First-principles data

HfNiCuIn in F-43m
functional: PBEsol
elastic Debye temperature: 306.2 K

Mn2La2O3Te2 in I4/mmm, under biaxial strain of -2.4% in the (100) plane, other dimensions fixed
functional: PBEsol+DMFT
largest lasting moment of a d shell in the paramagnet: 4.752 μB
largest instantaneous moment of a d shell: 4.778 μB

Ga4Se3S5 in P1, (001) biaxial strain, ε = +1.2%
functional: PET-OMat-S (machine-learned potential)
volume: 25.8 Å³ per atom

Al3In2P2Sb3 in R3m, P = 0.5 GPa
functional: PET-OMat-S (machine-learned potential)
remark: without LO-TO splitting
top optical phonon: 421 cm⁻¹

CuAlTe2 (copper aluminum ditelluride) in Pm
functional: r2SCAN+D3(BJ)
volume: 26.2 Å³ per atom

Sn2PbZnP3Sb in P1
functional: r2SCAN
energy of formation: -0.02 eV per atom

Ga4Al2BAs7 in R3m, on the lattice of Ga4Al2BP7
functional: MS-B86bl
computed smallest direct gap: 0.509 eV

Pb2Hg4Se3S3 in P1
functional: PET-OMAD-S (machine-learned potential)
remark: without LO-TO splitting
top optical phonon: 265 cm⁻¹

Ti3Pt2Si in P4/mmm
functional: r2SCAN
volume: 14.9 Å³ per atom

InCs3Cl6 in R-3
functional: BLYP
energy of formation: -1.75 eV per atom

WNb in Fd-3m, -3% strain along the [001] axis, no transverse cell relaxation
functional: PET-OMat-S (machine-learned potential)
remark: without LO-TO splitting
top optical phonon: 256 cm⁻¹

CuPtLa2 in Amm2, (100) biaxial strain, ε = -3.6%
functional: PBEsol
remark: without LO-TO splitting
top optical phonon: 151 cm⁻¹